First-principles data

ZnCdAs4 (space group F222, No. 22), 1 + 1 superlattice by PET-MAD-S 1.6+D3(BJ) (machine-learned potential) → formation enthalpy -0.12 eV per atom
Cd4MgHgSe4Te2 (space group Pmn2_1, No. 31), 2 + 2 superlattice by MS2 (remark: doubtful: it includes the strain energy of another functional's geometry) → formation enthalpy -0.56 eV per atom
Cd3MgSe2S2 (space group R3m), 4 + 4 superlattice by BLYP (remark: doubtful: it includes the strain energy of another functional's geometry) → formation enthalpy -0.92 eV per atom
LaZrP2 (space group R-3m, No. 166) by r²SCAN → formation enthalpy -1.66 eV per atom